With r2SCAN, we obtain for monoclinic HfV2Ni4As4 (Pm) an occupation n_5d per Hf atom of 3.2, a DOS-weighted average of E − E_F over occupied Hf 5d states of -3.42 eV, an occupation n_3d per V atom of 4.0, a DOS-weighted average of E − E_F over occupied V 3d states of -1.91 eV, an occupation n_3d per Ni atom of 8.9 and a DOS-weighted average of E − E_F over occupied Ni 3d states of -2.39 eV.
With r2SCAN+rVV10, we obtain for triclinic C14H26AuF6N10Ni2O4P (P-1) an occupation n_3p per P atom of 0.8, a phosphorus 3p band centre (filled states only, valence band top at zero) of -9.41 eV, an occupation n_2p per O atom of 4.7, an oxygen 2p band centre (filled states only, valence band top at zero) of -4.40 eV, an occupation n_2p per N atom of 3.8 and a nitrogen 2p band centre (filled states only, valence band top at zero) of -5.40 eV.
With r2SCAN+rVV10, we obtain for monoclinic Rb2YAcS4 (P2/m) an occupation n_4p per Rb atom of 6.0, a rubidium 4p band centre (filled states only, valence band top at zero) of -9.95 eV, an occupation n_4d per Y atom of 1.6, an occupation n_6d per Ac atom of 1.8, an occupation n_5f per Ac atom of 0.5 and an actinium 5f band centre (filled states only, valence band top at zero) of -2.11 eV.
With r2SCAN, we obtain for TaNiRhPd (Pmmm) an occupation n_5d per Ta atom of 3.8, a DOS-weighted average of E − E_F over occupied Ta 5d states of -4.05 eV, an occupation n_3d per Ni atom of 8.8, a DOS-weighted average of E − E_F over occupied Ni 3d states of -2.29 eV, an occupation n_4d per Rh atom of 8.3 and a DOS-weighted average of E − E_F over occupied Rh 4d states of -3.65 eV.
With r2SCAN, we obtain for monoclinic cesium hydrogen sulfate an occupation n_2p per O atom of 4.9 and an oxygen 2p band centre (filled states only, valence band top at zero) of -2.69 eV.
Calculations on tetragonal CaBe2N2 (I4/mcm) with r2SCAN yield an occupation n_2p per N atom of 4.5 and a nitrogen 2p band centre (filled states only, valence band top at zero) of -2.17 eV.
With r2SCAN+rVV10, we obtain for C18H54B2P2Si4 (P-1) an occupation n_3p per Si atom of 1.9, an occupation n_2p per B atom of 2.8, a boron 2p band centre (filled states only, valence band top at zero) of -1.03 eV, an occupation n_2p per C atom of 3.6, a carbon 2p band centre (filled states only, valence band top at zero) of -3.33 eV and an occupation n_3p per P atom of 2.7.
Calculations on ScCoIrB2 (I-4m2) with r2SCAN yield an occupation n_3d per Sc atom of 1.8, a DOS-weighted average of E − E_F over occupied Sc 3d states of -2.86 eV, an occupation n_3d per Co atom of 7.9, a DOS-weighted average of E − E_F over occupied Co 3d states of -1.82 eV, an occupation n_5d per Ir atom of 7.8 and a DOS-weighted average of E − E_F over occupied Ir 5d states of -4.06 eV.
With r2SCAN, we obtain for monoclinic Pd2SbTe2 (C2/m) an occupation n_4d per Pd atom of 9.3, a DOS-weighted average of E − E_F over occupied Pd 4d states of -3.28 eV, an occupation n_5s per Sb atom of 1.7, a DOS-weighted average of E − E_F over occupied Sb 5s states of -9.59 eV, an occupation n_5p per Sb atom of 3.2 and a DOS-weighted average of E − E_F over occupied Sb 5p states of -3.76 eV.
With r2SCAN, we obtain for tetragonal Ca2RuPt3Ge4 (P-4m2) an occupation n_4p per Ge atom of 3.0 and a DOS-weighted average of E − E_F over occupied Ge 4p states of -3.88 eV.
With r2SCAN, we obtain for trigonal Li5AtCl4 (P3m1) an occupation n_6p per At atom of 5.7, an astatine 6p band centre (filled states only, valence band top at zero) of -2.04 eV, an occupation n_3p per Cl atom of 5.8 and a chlorine 3p band centre (filled states only, valence band top at zero) of -4.23 eV.
With r2SCAN+rVV10, we obtain for Sr4Se3 (R-3m) an occupation n_4p per Se atom of 5.4 and a DOS-weighted average of E − E_F over occupied Se 4p states of -3.94 eV.
With r2SCAN, we obtain for rhombohedral Y3Pd8Ag (R3m) an occupation n_4d per Y atom of 1.9, a DOS-weighted average of E − E_F over occupied Y 4d states of -2.65 eV, an occupation n_4d per Pd atom of 9.3, a DOS-weighted average of E − E_F over occupied Pd 4d states of -2.94 eV, an occupation n_4d per Ag atom of 9.8 and a DOS-weighted average of E − E_F over occupied Ag 4d states of -4.56 eV.
Calculations on monoclinic BaAsF (C2/m) with r2SCAN+rVV10 yield an occupation n_5p per Ba atom of 6.0, a DOS-weighted average of E − E_F over occupied Ba 5p states of -13.99 eV, an occupation n_4s per As atom of 1.8, a DOS-weighted average of E − E_F over occupied As 4s states of -10.81 eV, an occupation n_4p per As atom of 3.6 and a DOS-weighted average of E − E_F over occupied As 4p states of -3.08 eV.
Calculations on Ba2ZnBiAs (Cmc21) with r2SCAN+rVV10 yield an occupation n_6p per Bi atom of 4.8, a DOS-weighted average of E − E_F over occupied Bi 6p states of -1.64 eV, an occupation n_4s per As atom of 1.8, a DOS-weighted average of E − E_F over occupied As 4s states of -10.32 eV, an occupation n_4p per As atom of 4.8 and a DOS-weighted average of E − E_F over occupied As 4p states of -2.12 eV.
With r2SCAN, we obtain for orthorhombic KTaP2O6(P2O7) (P212121) an occupation n_3p per K atom of 6.0, a potassium 3p band centre (filled states only, valence band top at zero) of -9.28 eV, an occupation n_5d per Ta atom of 2.3, a tantalum 5d band centre (filled states only, valence band top at zero) of -4.89 eV, an occupation n_3p per P atom of 1.1 and a phosphorus 3p band centre (filled states only, valence band top at zero) of -5.44 eV.